Computed values

r2SCAN predicts that HgBeP (P6$_3$/mmc) has a volume of 18 A^3/atom.

PBEsol predicts that Fe$_3$Pd$_5$ (P4/mmm) has a unit-cell parameter a of 2.702 Å, a lattice constant c of 14.86 Å, a density ρ of 10.71 g/cm^3, an average nearest-neighbour interatomic distance of 2.612 Å, a minimum first-shell coordination distance d$_{min}$ of Fe of 2.606 Å and a longest Fe bond length in the first coordination shell of 2.702 Å.

rMS-RPBEl gives Ti$_5$Cr (Cmmm) ([001]–[010] shear strain: +1.5%) a calculated energy gap of 0.0 eV.

TPSS predicts that Li$_2$CaAg$_2$P$_2$ (R-3m) ((10-10) biaxial strain, ε = -2.4%) has a calculated energy gap of 0.0 eV.

r2SCAN gives Ag7Ga2 (P-3m1) (+2% uniaxial strain along [0001]) a volume of 17 A^3/atom.

SevenNet-l3i5 (machine-learned potential) gives SrTaNO2 (P4mm) a K$_0$ of 134 GPa.

B3LYP predicts that Sr$_3$ZrTi$_2$O$_9$ (Cmmm) (under 6 GPa) has a calculated energy gap of 4.1 eV.

HSE06 predicts that SrSc$_2$S$_3$O (Cmc2$_1$) ((001) biaxial strain, ε = +0.75%) has a volume of 20 A^3/atom.

r2SCAN predicts that MnFe$_2$Ge$_3$ (Cmmm) has a total magnetic moment per atom of 1.1 μB per atom.

PBEsol gives LaNiGeN (P4/nmm) a density of electronic states g(E) within roughly 0.2 eV on either side of the Fermi level of 0.502 states/eV per atom.

rev-vdW-DF2 predicts that Mo3SSe5 (Cm) (-0.75% biaxial strain in the (001) plane) (remark: doubtful) has an electron band mass of 0.59 m₀.

r2SCAN+rVV10 gives Pb4S3Se (Amm2) (remark: doubtful) a m$_h$* (harmonic average over directions) of 0.220 m₀.

GW (G0W0@PBE) gives ordered Sn$_{0.125}$Si$_{0.875}$ (I-42m) a calculated energy gap of 0.9 eV.

PBEsol+DMFT predicts that BaNiGe$_3$ (I4mm) has a largest long-lived d-shell local moment in the paramagnetic state of 0.029 μB, a largest instantaneous d-shell magnetic moment of 0.975 μB and a quasiparticle mass renormalization of 1.101.

r2SCAN gives Y4Hf2As5P (Cm) (-2.4% uniaxial strain along [010]) a longest Y bond length in the first coordination shell of 2.895 Å and a mean ε$_{trans}$ of 0.626 %.

PBEsol gives Cd2Zn3S3Te2 (R3m) a m$_h$* (harmonic average over directions) of 0.210 m₀.

r2SCAN gives Pt$_5$Cu (P-6m2) a density ρ of 19.38 g/cm^3, an average nearest-neighbour interatomic distance of 2.683 Å, a unit-cell parameter a of 2.723 Å, a lattice constant c of 13.86 Å and an average distance from the Pt site to its 12 nearest neighbors of 2.775 Å.

r2SCAN gives FePd$_3$B$_4$ (Pmm2) a total magnetic moment per atom of 0.2 μB per atom.

HSE06 predicts that černýite (copper cadmium tin sulphide) has a calculated energy gap of 1.2 eV. Measurements on it find a band gap of 1.39 eV (tetragonal).

r2SCAN predicts that Nb$_3$Ru$_6$AlNi$_2$ (Immm) has a formation energy of -0.3 eV per atom.

LDA predicts that VMnAl2 (P4/mmm) (+3% biaxial strain in the (001) plane, other dimensions held) has a density of electronic states g(E) within roughly 0.2 eV on either side of the Fermi level of 0.694 states/eV per atom, a spin polarization ratio near the Fermi energy of -20.27 %, a maximum local spin moment of 2.096 μB, a magnetocrystalline anisotropy per atom (positive favours an easy axis over an easy plane) of 0.077 meV atom⁻¹, a MCA energy density (+ easy axis, − easy plane) of 0.908 MJ/m³ and a M$_{orb}$ for the most magnetic atomic species of 0.041 μB.

rVV10 gives TiFeN (P4/nmm) (FM configuration) a volume of 11 A^3/atom.

HSE06 predicts that Ti$_5$Al$_2$C$_3$ MAX phase ((11-20) biaxial strain, ε = -2%) has a calculated energy gap of 0.0 eV.

LDA predicts that Ti2NbWC3 (Cm) (remark: doubtful: the average over energy may be far from the value at the Fermi level itself, and can even change the other way) has a density of electronic states g(E) within roughly 0.2 eV on either side of the Fermi level of 0.394 states/eV per atom.

r2SCAN predicts that Ba$_2$CuO$_2$ClBr (I4mm) has a density ρ of 5.461 g/cm^3, an average nearest-neighbour interatomic distance of 2.564 Å, a unit-cell parameter a of 4.109 Å, a lattice constant c of 17.49 Å and an average distance from the Ba site to its 4 nearest neighbors of 2.750 Å.

r2SCAN predicts that Sc$_2$InN (R-3m) (-1% uniaxial strain parallel to [0001]) has a volume of 17 A^3/atom.

HSE06 gives NiAl2B2 (P4/mbm) a volume of 10 A^3/atom.

LDA predicts that Ni$_3$Cu$_2$Ga (Cmmm) has a calculated energy gap of 0.0 eV.

SevenNet-0 (machine-learned potential) predicts that LaNi$_3$PtAl$_6$ (Amm2) (remark: without LO-TO splitting) has a maximum zone-center phonon frequency (no LO-TO splitting) of 354 cm⁻¹.

PBEsol predicts that ZrMoWO8 (Cm) (-0.75% uniaxial strain along [010]) (remark: doubtful) has a m$_h$* (harmonic average over directions) of 1.988 m₀.

PBEsol gives double perovskite LiLa$_2$RuO$_6$ ((001) biaxial strain, ε = +1.2%) a strong optical absorption onset E$_{onset}$ at 10 μm⁻¹ of 1.900 eV, an optical reflectivity at a wavelength of 589 nm of 32.51 %, a n(589 nm) of 3.275, an extinction coefficient at 589 nm of 1.065, a n(193 nm) of 2.283 and an extinction coefficient at 193 nm of 1.298.

BEEF-vdW gives Mn$_5$Ni$_6$Si (Immm) a total magnetic moment per atom of 1.8 μB per atom.